Simulation summary

formula; system; theory; remark; result
reaction Si2Cl6* → SiCl2SiCl3* + Cl* on Si-terminated CoSi2(111) precovered with 3.6 CO per nm²; slab cell with a surface area of 1.12 nm²; optB88-vdW//rev-vdW-DF2; the same calculation in rev-vdW-DF2 missed its lab check on clean surfaces' barriers; "forward activation barrier from the adsorbed reactant 1.29 eV; TS energy vs. gas-phase reactant 0.46 eV; TS energy shift, covered minus clean surface, gas-referenced 0.17 eV"
the reaction SiH2Cl2* → SiHCl2* + H* on Si-terminated tetragonal WSi2(112) precovered with 14.5 O per nm²; 1.24 nm² cell; RPBE//rev-vdW-DF2; "the surface itself rearranges; it may split as it lands; the layer has a lower arrangement that the search missed; the barrier may be too high, as the path starts above the reactants' lowest state; the layer rearranges into a higher form than its reference, and a lower one may exist; may include a further rebuilding of the surface; the reactant is unbound in this method, so this means little"; forward activation barrier from the adsorbed reactant 2.83 eV
reaction Ru(CH2CHCHCH2)(PhEt)* → Ru(cyclo[C(CHCH3)CHCHCHCHCH])(CH2CHCHCH2)* + H* on Ru(0001); PhEt: ethylbenzene; r²SCAN+rVV10//rev-vdW-DF2; "the same calculation in rev-vdW-DF2 missed its lab check; a bond is so stretched that an adsorbate may be little more than its pieces; the barrier may be far too high, as the path may not begin at the reactant's lowest pose"; forward activation barrier from the adsorbed reactant 0.56 eV
the reaction (CH3)2NNH2* → N(CH3)2* + NH2* on Rh(111) precovered with 6.0 Cl per nm²; 1.01 nm² cell; optB88-vdW//rev-vdW-DF2; "the same calculation in rev-vdW-DF2 missed its lab check on clean surfaces' barriers; the layer rearranges into a higher form than its reference, and a lower one may exist"; "forward activation barrier from the adsorbed reactant 0.74 eV; TS energy shift, covered minus clean surface, gas-referenced 0.44 eV"
Hf(NH2)F2* dissociation into HfF2* and NH2* on the Hf/N-terminated HfN(100) surface; -; rev-vdW-DF2; this method missed its lab check; forward activation barrier from the adsorbed reactant 1.06 eV
the reaction CH2C(CH2)N* → CH2CN* + CH2* on Ni/Si-terminated NiSi(111) precovered with 2.6 Ni per nm²; 1.16 nm² cell; RPBE//rev-vdW-DF2; the barrier may be too low, as DFT didn't follow the whole path; "forward activation barrier from the adsorbed reactant 1.42 eV; Ea of the reverse step, with the products adsorbed apart as the reference 1.19 eV; TS energy shift, covered minus clean surface, gas-referenced 0.23 eV"
breakup of surface-bound Ir(CH2CHCH2)3 into adsorbed Ir(CH2CHCH2)2 and CH2CHCH2 fragments on the (211) face of iridium already carrying 7.7 NH per square nanometer; slab cell with a surface area of 1.82 nm²; r²SCAN+rVV10//rev-vdW-DF2; the same calculation in rev-vdW-DF2 missed its lab check on clean surfaces' barriers; "forward activation barrier from the adsorbed reactant 0.49 eV; TS energy vs. gas-phase reactant -2.11 eV; TS energy shift, covered minus clean surface, gas-referenced 3.97 eV"
*CH3NH → *CH2NH + *H on Ni2Al3(10-11) (Al-terminated); -; RPBE//rev-vdW-DF2; the barrier may be too low, as DFT didn't follow the whole path; forward activation barrier from the adsorbed reactant 1.39 eV